DFT results

Formula, System, Theory, Remark, Result
bare Al(111) substrate, "ordered monolayer of the phosphonic acid C8H19O3P (R-PO(OH)2 → RPO3* + H2, R = octyl), coverage 3.63 molecules nm⁻², 1 per surface cell", BEEF-vdW on rev-vdW-DF2 geometries, this kind of calculation missed its lab check; such changes were mostly too negative; a thicker slab binds a little more weakly, work function shift relative to the uncoated surface -1.03 eV
bare Ir(111) substrate, "ordered monolayer of the phosphonic acid C12H11O3P (R-PO(OH)2 → RPO3H* + ½ H2, R = biphenyl-4-yl), coverage 5.24 molecules nm⁻², 2 per surface cell", rev-vdW-DF2, this kind of calculation missed its lab check; such changes were mostly too negative, work function shift relative to the uncoated surface -3.28 eV
clean rutile TiO2 (110) surface, "ordered monolayer of the phosphonic acid C12H24F3O3P (R-PO(OH)2 → RPO3H* + H*, R = 12,12,12-trifluorododecyl, H* on a surface anion), coverage 2.61 molecules nm⁻², 1 per surface cell", BEEF-vdW on rev-vdW-DF2 geometries, this kind of calculation missed its lab check; sensitive to the slab's thickness; such changes were mostly too negative, "surface-dipole contribution to the work function change on coating (vacuum-level step, no band bending) -0.82 eV"
bare TiN(100), "ordered monolayer of the phosphonic acid C6H2F5O3P (R-PO(OH)2 → RPO3H* + ½ H2, R = pentafluorophenyl), 3.2 molecules per nm², 2 per cell", BEEF-vdW on rev-vdW-DF2 geometries, this kind of calculation missed its lab check; such changes were mostly too negative, work function shift relative to the uncoated surface 1.73 eV
"bare tetragonal SrTiO3(001), TiO2-ended", "ordered monolayer of the amine C10H6F17N (R-NH2 → RNH2*, R = 1H,1H,2H,2H-perfluorodecyl), coverage 1.65 molecules nm⁻², 1 per surface cell", BEEF-vdW on rev-vdW-DF2 geometries, this kind of calculation missed its lab check; such changes were mostly too negative, "surface-dipole contribution to the work function change on coating (vacuum-level step, no band bending) -1.05 eV"
clean rutile GeO2 (110) surface, "ordered monolayer of the amine C4H11N (R-NH2 → RNH2*, R = butyl), coverage 4.2 molecules nm⁻², 3 per surface cell", optB88-vdW on rev-vdW-DF2 geometries, this kind of calculation missed its lab check; sensitive to the slab's thickness; such changes were mostly too negative; not every molecule is bonded to the surface, "surface-dipole contribution to the work function change on coating (vacuum-level step, no band bending) -2.89 eV"
unfunctionalized RuO2(110), "ordered monolayer of the thiol C18H38S (R-SH → RS* + H*, R = octadecyl, H* on a surface anion), coverage 3.4 molecules nm⁻², 2 per surface cell", optB88-vdW on rev-vdW-DF2 geometries, "this kind of calculation missed its lab check; r2SCAN+rVV10's magnetism here may be an artefact; such changes were mostly too negative; noisy by about 0.05 eV; without spin, though the layer may be magnetic", work function shift relative to the uncoated surface -0.93 eV
bare β-Ga2O3(010), "ordered monolayer of the sulfonic acid C18H38O3S (R-SO3H → RSO3* + H*, R = octadecyl, H* on a surface anion), 4.37 molecules per nm², 3 per cell", r²SCAN+rVV10 on rev-vdW-DF2 geometries, this kind of calculation missed its lab check; such changes were mostly too negative, "surface-dipole contribution to the work function change on coating (vacuum-level step, no band bending) -1.17 eV"
bare Ni(111), "ordered monolayer of the thiol C18H38S (R-SH → RS* + ½ H2, R = octadecyl), 3.85 molecules per nm², 1 per cell", BEEF-vdW on rev-vdW-DF2 geometries, this kind of calculation missed its lab check; such changes were mostly too negative, work function shift relative to the uncoated surface -1.66 eV
bare Nb(110) substrate, "ordered monolayer of the carboxylic acid C7H6O2 (R-COOH → RCOO* + ½ H2, R = phenyl), coverage 3.72 molecules nm⁻², 2 per surface cell", r²SCAN+rVV10 on rev-vdW-DF2 geometries, "this kind of calculation missed its lab check; such changes were mostly too negative; a carboxylate has bent over, and binds through its carbon too", work function shift relative to the uncoated surface -1.27 eV
bare RuAl(110), "ordered monolayer of the thiol C11H25NS (R-SH → RS* + ½ H2, R = 11-aminoundecyl), 3.19 molecules per nm², 2 per cell", r²SCAN+rVV10 on rev-vdW-DF2 geometries, this kind of calculation missed its lab check; r2SCAN+rVV10's magnetism here may be an artefact; such changes were mostly too negative, work function shift relative to the uncoated surface -1.02 eV
bare Rh(111) substrate, "ordered monolayer of the alkyne C8H6 (R-C≡CH → RCC* + ½ H2, R = phenyl), coverage 3.22 molecules nm⁻², 1 per surface cell", optB88-vdW on rev-vdW-DF2 geometries, this kind of calculation missed its lab check; such changes were mostly too negative; noisy by about 0.05 eV, work function shift relative to the uncoated surface -1.35 eV
bare Ag(111) substrate, "ordered monolayer of the carboxylic acid C13H10O2 (R-COOH → RCOO* + ½ H2, R = biphenyl-4-yl), coverage 3.47 molecules nm⁻², 1 per surface cell", optB88-vdW on rev-vdW-DF2 geometries, this kind of calculation missed its lab check; such changes were mostly too negative; noisy by about 0.05 eV, work function shift relative to the uncoated surface -0.34 eV
bare hexagonal La2O3(0001), "ordered monolayer of the thiol C4H10S (R-SH → RS* + H*, R = butyl, H* on a surface anion), 3.74 molecules per nm², 2 per cell", rev-vdW-DF2, this kind of calculation missed its lab check; such changes were mostly too negative; includes a rearrangement of the surface, "surface-dipole contribution to the work function change on coating (vacuum-level step, no band bending) -0.44 eV"
"OH-saturated 4H-SiC(0001), each outermost Si carrying one OH", "ordered monolayer of the aminosilane C6H17NSi (O-H* + R-SiMe2(NMe2) → O-SiMe2R* + HNMe2, R = ethyl), coverage 3.05 molecules nm⁻², 1 per surface cell", optB88-vdW on rev-vdW-DF2 geometries, "this kind of calculation missed its lab check; on the hexagonally stacked one of this polytype's two terraces; such changes were mostly too negative; the uncoated slab has two close forms, which differ in work function", "surface-dipole contribution to the work function change on coating (vacuum-level step, no band bending) -0.09 eV"
bare Au(111) substrate, "ordered monolayer of the amine C12H27N (R-NH2 → RNH2*, R = dodecyl), coverage 5.49 molecules nm⁻², 2 per surface cell", optB88-vdW on rev-vdW-DF2 geometries, this kind of calculation missed its lab check; such changes were mostly too negative; noisy by about 0.05 eV; without the herringbone reconstruction; not every molecule is bonded to the surface, work function shift relative to the uncoated surface -2.12 eV
unfunctionalized AlN(10-10), "ordered monolayer of the thiol C6H5F9S (R-SH → RS* + H*, R = 1H,1H,2H,2H-perfluorohexyl, H* on a surface anion), coverage 3.24 molecules nm⁻², 1 per surface cell", optB88-vdW on rev-vdW-DF2 geometries, this kind of calculation missed its lab check; such changes were mostly too negative, "surface-dipole contribution to the work function change on coating (vacuum-level step, no band bending) 0.64 eV"
unfunctionalized NiAl(110), "ordered monolayer of the thiol C2H6S (R-SH → RS* + ½ H2, R = ethyl), coverage 3.46 molecules nm⁻², 2 per surface cell", rev-vdW-DF2, this kind of calculation missed its lab check; such changes were mostly too negative, work function shift relative to the uncoated surface -1.56 eV
bare Pt(111), "ordered monolayer of the phosphonic acid C12H11O3P (R-PO(OH)2 → RPO3H* + ½ H2, R = biphenyl-4-yl), 4.28 molecules per nm², 2 per cell", r²SCAN+rVV10 on rev-vdW-DF2 geometries, this kind of calculation missed its lab check; such changes were mostly too negative, work function shift relative to the uncoated surface -2.09 eV
bare Cu(111) substrate, "ordered monolayer of the carboxylic acid C8H8O2 (R-COOH → RCOO* + ½ H2, R = benzyl), coverage 4.55 molecules nm⁻², 2 per surface cell", BEEF-vdW on rev-vdW-DF2 geometries, this kind of calculation missed its lab check; such changes were mostly too negative, work function shift relative to the uncoated surface -0.64 eV
bare Ru(10-10) substrate, "ordered monolayer of the amine C12H27N (R-NH2 → RNH2*, R = dodecyl), coverage 3.49 molecules nm⁻², 2 per surface cell", BEEF-vdW on rev-vdW-DF2 geometries, this kind of calculation missed its lab check; such changes were mostly too negative, work function shift relative to the uncoated surface -2.27 eV
bare W(110) substrate, "ordered monolayer of the thiol C11H25NS (R-SH → RS* + ½ H2, R = 11-aminoundecyl), coverage 4.72 molecules nm⁻², 1 per surface cell", rev-vdW-DF2, this kind of calculation missed its lab check; such changes were mostly too negative, work function shift relative to the uncoated surface -3.05 eV
clean rutile SnO2 (110) surface, "ordered monolayer of the thiol C11H24S (R-SH → RS* + H*, R = undecyl, H* on a surface anion), coverage 3.11 molecules nm⁻², 2 per surface cell", optB88-vdW on rev-vdW-DF2 geometries, this kind of calculation missed its lab check; sensitive to the slab's thickness; such changes were mostly too negative, "surface-dipole contribution to the work function change on coating (vacuum-level step, no band bending) -1.38 eV"